Computed values

PaTcH5 [Immm] | DFT-r2SCAN | net magnetic moment μ 0.00 Bohr magnetons per atom
AlCCeO [R-3m] | DFT-r2SCAN | net magnetic moment μ 0.01 Bohr magnetons per atom
Fe2Pd5Rh [Pbam] | DFT-r2SCAN | net magnetic moment μ 1.20 Bohr magnetons per atom
FeMo2O8Tl [Pnma] | r2SCAN+U | net magnetic moment μ 0.00 Bohr magnetons per atom
Co2La3 [R-3c] | DFT-r2SCAN | net magnetic moment μ 0.00 Bohr magnetons per atom
Gd2PIBr [P3m1] | r2SCAN+rVV10 | net magnetic moment μ 0.00 Bohr magnetons per atom
F5MoNa2 [C2/c] | r2SCAN+U | net magnetic moment μ 0.38 Bohr magnetons per atom
Se5Ti3 [P-1] | DFT-r2SCAN | net magnetic moment μ 0.10 Bohr magnetons per atom
K3O7Pu2 [Cmc2_1] | r2SCAN+U | net magnetic moment μ 0.08 Bohr magnetons per atom
CrMgO5P [C2/c] | r2SCAN+U | net magnetic moment μ 0.00 Bohr magnetons per atom
AcGdO3 [Pnma] | DFT-r2SCAN | net magnetic moment μ 0.00 Bohr magnetons per atom
TaNb4V [P-3m1] | DFT-r2SCAN | net magnetic moment μ 0.26 Bohr magnetons per atom
Mg2Y3Zn [P4/mmm] | DFT-r2SCAN | net magnetic moment μ 0.05 Bohr magnetons per atom
La2Sc3Rh2 [C2/m] | DFT-r2SCAN | net magnetic moment μ 0.05 Bohr magnetons per atom
HfMnGa [P63/mmc] | DFT-r2SCAN | net magnetic moment μ 0.00 Bohr magnetons per atom
CuPd4V [Pmmm] | DFT-r2SCAN | net magnetic moment μ 0.00 Bohr magnetons per atom
IrRuS4 [P2_1/c] | DFT-r2SCAN | net magnetic moment μ 0.06 Bohr magnetons per atom
Ba4MgZn [P4/mmm] | DFT-r2SCAN | net magnetic moment μ 0.00 Bohr magnetons per atom
O12Ra3U4 [C2/m] | r2SCAN+U | net magnetic moment μ 0.00 Bohr magnetons per atom
LaNi5Sn [P6_3/mmc] | DFT-r2SCAN | net magnetic moment μ 0.00 Bohr magnetons per atom
Cl8Na2PuSn [P2/m] | r2SCAN+rVV10 | net magnetic moment μ 0.00 Bohr magnetons per atom
UCo2Zn20 [Fd-3m] | DFT-r2SCAN | net magnetic moment μ 0.09 Bohr magnetons per atom
Cd2Cs2F7 [C2/m] | DFT-r2SCAN | net magnetic moment μ 0.09 Bohr magnetons per atom
CoGeSr [P4/nmm] | r2SCAN+rVV10 | net magnetic moment μ 0.00 Bohr magnetons per atom
F6MnRb4 [R-3c] | r2SCAN+U | net magnetic moment μ 0.45 Bohr magnetons per atom
CaFe2NpO6 [P1] | r2SCAN+U | net magnetic moment μ 0.10 Bohr magnetons per atom
Cl4Tc [Pbca] | r2SCAN+rVV10 | net magnetic moment μ 0.00 Bohr magnetons per atom
BaF6Tc [R-3] | DFT-r2SCAN | net magnetic moment μ 0.38 Bohr magnetons per atom
CoIr3 [R-3m] | DFT-r2SCAN | net magnetic moment μ 0.49 Bohr magnetons per atom
Co3FeMg2 [R-3m] | DFT-r2SCAN | net magnetic moment μ 1.22 Bohr magnetons per atom
MnNb6Rh [Pm-3] | DFT-r2SCAN | net magnetic moment μ 0.00 Bohr magnetons per atom
AlB2Mn5Ti2 [P4/mbm] | DFT-r2SCAN | net magnetic moment μ 0.88 Bohr magnetons per atom